Simulation summary

When molybdenum vanadium telluride (MoVTe$_4$) (No. 187) is calculated with HSE, the total magnetic moment per atom is 0.2 μB/atom. When EuRu$_2$CGe (No. 63) is calculated with PBE+U, the total magnetic moment per atom is 1.4 μB/atom. When calcium cobalt nickel phosphide (CaCoNiP$_2$) (No. 119) (+2.4% [001] uniaxial strain) is calculated with GGA-PBE, the total magnetic moment per atom is 0.2 μB/atom. When zinc-blende ZnS (No. 216) is calculated with r²SCAN, the calculated min. direct gap is 2.719 eV. Experimentally, it has a band gap of 3.54 eV (β, 300 K). We ran SevenNet-l3i5 (machine-learned potential) on In5AlSb2As4 (Pmm2) and found that its Θ$_D$ (elastic) is 205.5 K. We ran PBE+D3(BJ) on hafnium tin sulfide (HfSnS$_4$) (No. 164) ((0001) biaxial strain, ε = -1.2%) and found that its cell parameter a is 3.593 Å, its lattice constant c is 11.67 Å, its density is 5.417 g/cm³, its mean NN distance is 2.550 Å, its minimum first-shell distance around Sn is 2.562 Å and its distance from tin to the furthest atom in its first coordination sphere is 2.562 Å. We ran rVV10 on Ta$_2$Si$_4$C$_5$ (No. 166) (P = 1.5 GPa) and found that its average volume per atom is 11 Å^3/atom. We ran GGA-PBE on HfMoO5 (Pm) (+3% biaxial strain in the (001) plane) and found that its cell parameter a is 4.095 Å, its b lattice parameter is 3.907 Å, its lattice constant c is 6.525 Å, its density is 5.739 g/cm³, its mean NN distance is 1.899 Å and its minimum first-shell distance around Hf is 1.995 Å. When cubic perovskite cesium cadmium fluoride (No. 221) ((001) biaxial strain, ε = +2%) is calculated with r²SCAN, the density is 5.409 g/cm³, the mean NN distance is 2.438 Å, the minimum first-shell distance around Cd is 2.215 Å, the distance from cadmium to the furthest atom in its first coordination sphere is 2.289 Å and the out-of-plane strain normal to (001) is -1.281 %. Measurements on unstrained CsCdF3 (perovskite (cubic), Pm-3m) find a density of 5.639 g/cm³ (298 K, X-ray). When mercury aluminum sulfide (Hg$_3$Al$_2$S$_6$) (No. 146) is calculated with SevenNet-l3i5 (machine-learned potential), the compression modulus is 36 GPa. When W$_2$Mo$_2$S$_7$Te (No. 156) ((0001) biaxial strain, ε = +0.75%) is calculated with PBE+D3(BJ), the strain energy E$_s$ is 1.586 meV/atom and the mean in-plane stress σ$_∥$ (positive = tensile) is 2.010 GPa. We ran PET-OMAD-S (machine-learned potential) on Zr$_3$Ge$_3$N$_8$ (No. 166) and found that its average volume per atom is 12 Å^3/atom. When indium gallium selenide (In$_3$GaSe$_4$) (No. 121) (+1.5% [001] uniaxial strain) is calculated with PW91, the average volume per atom is 28 Å^3/atom. We ran GGA-PBE on zinc-blende gallium bismuthide (No. 216) and found that its Poisson's ratio (Hill) is 0.270, its longitudinal acoustic velocity (polycrystalline average) is 3.021 km/s, its shear sound speed (polycrystalline) is 1.695 km/s and its Θ$_D$ (elastic) is 174.4 K. We ran GGA-PBE on an atomically thin sheet of SnSTe (at the lattice parameters of MoSTe) (remark: doubtful) and found that its work function is 6.1 eV. We ran GGA-PBEsol on Pb$_3$Si$_2$C$_3$ (No. 6) and found that its average volume per atom is 21 Å^3/atom.